First-principles data

zinc-blende InP (space group F-43m), interstitial Si, charge +2 by GGA-PBEsol → distance from Si to P (the 4 nearest P) 2.44 Å, stretching force constant between Si and P (the 4 nearest P) 2.2 eV/Å², distance from Si to In (the 6 nearest In) 3.14 Å, stretching force constant between Si and In (the 6 nearest In) 2.1 eV/Å²